Simulation summary

[EAM (force field)] MoWTa (space group Fmm2, orthorhombic): average volume per atom = 16.4 Å³ per atom
[r²SCAN] BiPb2Pd10Sb (space group I4/mmm, tetragonal): average volume per atom = 18.2 Å³ per atom